Compound, Space group, System, Functional, Remark, Result
AlGaO₃, "R3̄, rhombohedral", "+1.6% (0001) biaxial strain, out-of-plane dimension fixed", DFT-PBE, -, avg. NN distance rNN 1.923 Å; minimum first-shell distance around Ga 1.954 Å; longest Ga bond length in the first coordination shell 2.152 Å
Cr₂Si, "P3̄m1, trigonal", under biaxial strain of -1.6% in the (112̄0) plane, PET-OMat-S (machine-learned potential), -, volume per atom 11.7 Å³ per atom
GeN₈Si₂Sn₃, "Pm, monoclinic", "+1.5% (100) biaxial strain, out-of-plane dimension fixed", PET-OMAD-S+D3(BJ) (machine-learned potential), -, strain energy 6.116 meV atom⁻¹; direction-averaged in-plane stress σip (positive for tension) 4.818 GPa
Li4Au2GaPb, R3m, -, DFT-PBEsol, -, DOS near EF (about ±0.2 eV) 0.276 states/eV per atom
beta-GaInO₃, -, external pressure of 5 GPa, DFT-PBE, -, average electron effective mass 0.21 m_e
Cd₂Hg₂S₃Se, "P3m1, trigonal", -, DFT (LDA), doubtful: the gap is so narrow that the bands may be crossed or inverted, calculated direct band gap 0.100 eV
pyrite-type PtP2, Pa-3, -, DFT-PBEsol, -, formation enthalpy -0.79 eV per atom
Co₃O₄Sr, "P1, triclinic", -, DFT (r2SCAN), -, maximum spin magnetic moment on a single atom 2.550 μB
Mo₄Ta, "Fmmm, orthorhombic", -, vdW-DF-cx, -, calculated band gap 0.00 eV
MgSSe₂Zn₂, "P3̄m1, trigonal", -, DFT-PBE, -, volume per atom 18.9 Å³ per atom
C₂HfZr, "P4/mmm, tetragonal", -, rSCAN, -, DOS near EF (about ±0.2 eV) 0.119 states/eV per atom
C36 Co₂Ta, "P6₃/mmc, hexagonal", -, optB86b-vdW, doubtful: it includes the strain energy of another functional's geometry, formation enthalpy -0.25 eV per atom
copper gallium sulfide, "Pmn2₁, orthorhombic", -, DFT-PBE, -, formation enthalpy -0.52 eV per atom
indium monotelluride, -, "2D sheet, uniaxial strain εyy = +1%, y in-plane and ⊥ shortest lattice vector", revPBE+SOC, -, electron affinity (EA) 3.97 eV
MoO₆W, "P2₁, monoclinic", "[010] axis strained by -2.25%, remaining dimensions unchanged", DFT-PBE, -, hole effective mass mh* harmonically averaged over directions 1.684 m_e
MoS₈Sn₃, "R3̄m, rhombohedral", -, DFT-PBEsol, -, "ρ 4.327 g cm⁻³; avg. NN distance rNN 2.485 Å; a-axis length 7.339 Å; c-axis lattice parameter 17.49 Å; ⟨dNN⟩ (Mo site, 6-fold coordination) 2.410 Å"